DFT results

According to r2SCAN+rVV10, MoZn16Sn15Sb16As16 [P1] has an incompressibility of 57 GPa. According to DFT-PBEsol, ordered Hf₀.₂₅Zr₀.₇₅C [Pm-3m, no. 221] has an incompressibility of 240 GPa. According to r2SCAN+rVV10, YSiI [P-3m1] has an incompressibility of 34 GPa. At the r2SCAN+rVV10 level, ordered Sb₂Te₁.₅S₁.₅ [Pmc2₁, no. 26] shows an incompressibility of 26 GPa. According to DFT (r2SCAN), TcFe₃Al₂ [Cmmm, no. 65] has an incompressibility of 153 GPa. At the DFT (r2SCAN) level, Co2TiSi [Fm-3m] shows an incompressibility of 218 GPa. At the DFT (r2SCAN) level, wurtzite InSb [P63mc] shows an incompressibility of 43 GPa. In the lab, InSb (zincblende, F-43m) shows a bulk modulus of 47 GPa. At the DFT (r2SCAN) level, CaHf₂OsIr₂ [P-3m1, no. 164] shows an incompressibility of 176 GPa. At the r2SCAN+rVV10 level, Cd₂Tl₅ [I4/mmm, no. 139] shows an incompressibility of 39 GPa. According to DFT (r2SCAN), Ta₂O₅ [Pmmn, no. 59] has an incompressibility of 215 GPa. According to r2SCAN+rVV10, FeCd₃Zn₄Sn₈Sb₁₆ [I-4, no. 82] has an incompressibility of 48 GPa. At the r2SCAN+rVV10 level, Zr2N2S [P-3m1] shows an incompressibility of 172 GPa.